Simulation summary

1. ZrRbCsF₆ (P3̄m1), [11̄00] axis strained uniaxially by -1.5%: PBEsol strain energy per atom 0.552 meV/atom, uniaxial stress (tension positive) -0.463 GPa